Simulation summary

At the DFT (PBEsol) level, Sc5Bi4Se (I4/mmm) shows a density of states within about 0.2 eV of the Fermi level of 0.304 states/eV per atom, a shear modulus (Hill average) of 35.80 GPa, a Young's modulus (Hill average) of 91.26 GPa, an elastic constant C11 of 108.9 GPa, an elastic constant C12 of 66.71 GPa and an elastic constant C13 of 24.66 GPa.
At the BEEF-vdW level, La on the Ca site (LaCa) in CaNbPd6 (#123) (1 in 4) (remark: doubtful) shows a substitution energy of -0.85 eV.
At the hybrid DFT (HSE06) level, Pt on the Ir site (PtIr) in SrRu2IrGa4 (#166) (1 in 4) shows a substitution energy of -0.50 eV.
At the DFT (r2SCAN) level, the (11-20) surface of CsCoF3 (P63/mmc) (6.2 Å film) shows a largest spin moment on one atom of 2.659 μB.
At the DFT (r2SCAN) level, Lu on the La site (LuLa) in La2Fe2Al2C (#12) (1 in 8) shows a density of states within about 0.4 eV of the Fermi level of 0.688 states/eV per atom.
According to MS-PBEl, RhPtGe (110) (#216) (6.1 Å film) has a density of states within about 0.2 eV of the Fermi level of 0.710 states/eV per atom.
According to hybrid DFT (HSE06), a neutral Ti-site vacancy (VTi) in TiRu3O8 (#10) (48-atom cell, from the pure elements) (remark: doubtful: it includes the strain energy of another functional's geometry) has a formation energy of 12.34 eV.
According to DFT (r2SCAN), the neutral Sb self-interstitial (Sb(i)) in La2Pd4BiSb3 (#115) (30-atom cell) has a density of states within about 0.4 eV of the Fermi level of 0.414 states/eV per atom.
According to DFT (PBEsol), CuIrS2 (100) (#11) (11.8 Å film) has a mean distance to the nearest neighbour of 2.181 Å, a distance between the film's outermost nuclei of 9.692 Å and a shortest distance between two atoms of 2.123 Å.
At the r2SCAN+D3(BJ)-ATM level, the neutral Ba self-interstitial (Ba(i)) in BaSrAl4O8 (#162) (42-atom cell) shows a calculated widest gap near the Fermi level of 4.937 eV and a calculated gap between filled and empty levels of 0.323 eV.
At the vdW-DF3-opt2 level, Cs2CaF4 (001) (#139) (14.7 Å film) shows a calculated band gap of 5.03 eV.
At the DFT (PBEsol) level, Mo on the Cr site (MoCr) in CrFeIr2 (#25) (1 in 8) (remark: doubtful: the cells may be in different spin or electronic states, so their differences needn't come from the stated change) shows a substitution energy of -0.01 eV.
At the DFT (PBEsol) level, SrCa8Bi6 (R-3) shows a hole mass (harmonic mean over directions) of 0.142 m_e, a shear modulus (Hill average) of 9.94 GPa, a Young's modulus (Hill average) of 26.21 GPa, an elastic constant C11 of 57.40 GPa and an elastic constant C12 of 24.91 GPa.
At the DFT (r2SCAN) level, a neutral Zn vacancy in ScPtZn (P31m) (27-atom cell) shows a mean outward shift of the defect site's first shell of neighbours of -0.073 Å and a largest shift of a host atom of 0.247 Å.
According to r2SCAN+SOC, a neutral La-site vacancy (VLa) (6-fold site) in La5GaAl2 (#140) (32-atom cell, from the pure elements) (remark: doubtful: it includes the strain energy of another functional's geometry) has a formation energy of 1.50 eV.
According to hybrid DFT (HSE06), the (110) surface of TiTaWAl (P4mm) (6.9 Å film) has a calculated band gap of 0.00 eV.
Experiment gives V2O3 (R-3c) a formation enthalpy of -290 kcal/mol (298 K). At the AM05 level, V2O3 (#12) (remark: doubtful: it includes the strain energy of another functional's geometry) shows a formation energy of -2.38 eV/atom.
According to DFT (PBEsol), HfAuAl (#189) has a formation energy of -0.60 eV/atom.
At the PBEsol+SOC level, CaPdMnGe2 (100) (#119) (4.1 Å film) shows a net magnetic moment of 0.80 μB/atom.
According to B1WC, CaN6 (Fddd) has a calculated band gap of 4.72 eV.
According to bond-order (force field), Cd3Se2Te (#44) has a volume of 29.5 Å³/atom.
At the DFT (PBEsol) level, Sc on the Mo site (ScMo) in MoN (#156) (1 in 18) shows a density of states within about 0.4 eV of the Fermi level of 0.508 states/eV per atom.
At the r2SCAN+SOC level, Ba2SrSeO6 (110) (#225) (5.9 Å film) shows an electron affinity of 2.25 eV.
At the DFT (r2SCAN) level, the (001) surface of TiNb (P4/nmm) (12.9 Å film) shows a work function of 3.34 eV.
According to hybrid DFT (HSE06), NbMoSn4 (#140) has a bulk modulus of 121 GPa.
At the r2SCAN+D3(BJ) level, a sheet of NdBr3 (Cmcm) (1 layer) shows a hole mass (harmonic mean over directions) of 0.535 m_e and a largest spin moment on one atom of 3.041 μB.
According to DFT (LDA), InGaSe3 (Cmc21) has a hole mass (harmonic mean over directions) of 0.596 m_e.
At the r2SCAN+SOC level, neutral Nb on the Mo site (NbMo) (site 2 of 5) in Nb3Mo5CN7 (#6) (32-atom cell) shows a density of states within about 0.4 eV of the Fermi level of 0.281 states/eV per atom.
At the DFT (r2SCAN) level, a neutral Si vacancy (site 4 of 7) in SnSi7C2 (Cm) (30-atom cell, from the pure elements) (remark: doubtful: a missing or small moment may come from starting with too little spin, or none) shows a formation energy of 3.74 eV.
According to r2SCAN+D3(BJ)-ATM, P on the N site (PN) in Ca3ZnN (#221) (1 in 8) has a density of states within about 0.4 eV of the Fermi level of 0.582 states/eV per atom.
At the DFT (r2SCAN) level, the (100) surface of BaPt2Zn2 (I4/mmm) (10.8 Å film) (remark: doubtful) shows a density of states within about 0.2 eV of the Fermi level of 0.310 states/eV per atom.
According to LAK, a neutral Ga-site vacancy (VGa) (site 3 of 4) in Ga4AlP2As3 (#1) (30-atom cell, from the pure elements) (remark: doubtful: it includes the strain energy of another functional's geometry) has a formation energy of 4.41 eV.